Formula & System & Method & Remark & Quadrupole coupling C_Q of ¹⁷O [MHz] \\
\hline
low-density amorphous InGaZnO$_{4}$ (5.53 g/cm³) & O atom (bonded to 3 In at 2.08 to 2.22 Å), defect-free, quenched sample 5 & HSE06 on r2SCAN geometries & such values missed their lab check; a learned potential made the glass & 2.30 \\